Computed values

* [CoF<sub>2</sub>(OH)(H<sub>2</sub>O)]⁻(aq), tetrahedral, quartet: ωB97M-V/SMD//B3LYP-D4 with no outer waters Co–F Wiberg bond index 0.26, cobalt–hydroxo Wiberg bond order (WBO) 0.35, Wiberg bond index (WBI) of the Co–water bond 0.15